compound & symmetry & method & volume [Å³/atom] \\
\hline
NpCo$_{2}$Ge$_{2}$ & I4/mmm, no. 139 & PBEsol+U & 15 \\